Computed values

Within r2SCAN+rVV10, the rearranged hydroxylated hexagonal La$_{2}$O$_{3}$(0001) surface with OH groups, after substitution of Br for 10.0 OH per nm² (1.20 nm² cell) (remark: a rebuilt layer, which a real surface needn't reach) is found to have a mean Bader charge of lifted surface La bonded to 3 Br from the added atoms, before modification of 2.12 e, a mean Bader charge after the modification, lifted surface La bonded to 3 Br of the added atoms of 2.09 e, an average length on the unmodified surface of the back bonds to O that stay intact, for surface La later lifted and bonded to 3 added Br of 2.561 Å and an avg. La–O backbond length, post-modification (intact bonds only, raised surface La with 3 added Br attached) of 2.307 Å. Within r2SCAN+rVV10, initially bare GaAs(110), after adsorbing 13.3 O per nm² (1.35 nm² cell) (remark: a rebuilt layer, which a real surface needn't reach) is found to have an average Bader charge, before surface modification, on surface As atoms that receive 3 added O of -0.63 e and a mean net atomic charge (Bader) after modification, surface As with 3 added O neighbors of 1.82 e. Within r2SCAN+rVV10, a rearranged form of fluorinated α-Al2O3(1-102), with terminal F and bridging F, after replacing 4.9 O per nm² by 2 F each (1.22 nm² cell) (remark: a rebuilt layer, which a real surface needn't reach) is found to have an average Bader charge, before surface modification, on surface Al atoms that receive 1 added F of 2.60 e, a mean net atomic charge (Bader) after modification, surface Al with 1 added F neighbors of 2.62 e, an initial average length of the back bonds to fluorine and oxygen left intact by the modification, for surface aluminum that binds 1 of the introduced fluorine atoms of 1.836 Å and a modified-surface average length of uncleaved back bonds to fluorine and oxygen, for surface aluminum bound to 1 of the introduced fluorine atoms of 1.869 Å.